DFT results

DFT-HSE06 predicts that zirconium-site strontium (SrZr) in baddeleyite (zirconia) (spin state with total moment 2 μB for defect charge +2 and 1 μB for defect charge +1, metastable form of the defect at charge +1) (remark: the same atoms are lower as another defect; such values missed their lab check) has an effective phonon energy (charge +2, along the +2/+1 configuration coordinate) of 33 meV, a relaxation energy (charge +1, from the geometry of charge +2) of 1.39 eV, a Huang Rhys factor (charge +1, from the geometry of charge +2) of 34, an effective phonon energy (charge +1, along the +2/+1 configuration coordinate) of 37 meV and an emission width at 0 K (electron capture at charge +2) of 0.61 eV.
HISS predicts that an oxygen vacancy defect neighboring hafnium-site magnesium (VO–MgHf) in monoclinic hafnium oxide (O site in a shell of 3 Hf, mean radius 2.08 Å, charge states +2 and +1 with net moments of 0 μB and 1 μB respectively) (remark: one charge is never the lowest (negative U); one vibration describes it poorly; such values missed their lab check) has an effective phonon energy (charge +2, along the +2/+1 configuration coordinate) of 83 meV, a Huang Rhys factor (charge +1, from the geometry of charge +2) of 130 and an effective phonon energy (charge +1, along the +2/+1 configuration coordinate) of 33 meV.
DFT-HSE06 gives fluorine at an interstitial site (Fᵢ) in c-indium oxide (N↑ − N↓ equivalent to 2 μB at q = +1 and 1 μB at q = 0) (remark: the same atoms are lower as another defect; such values missed their lab check) an effective phonon energy (charge +1, along the +1/0 configuration coordinate) of 22 meV, a relaxation energy (charge 0, from the geometry of charge +1) of 0.99 eV, a Huang Rhys factor (charge 0, from the geometry of charge +1) of 31, an effective phonon energy (charge 0, along the +1/0 configuration coordinate) of 27 meV and an emission width at 0 K (electron capture at charge +1) of 0.47 eV.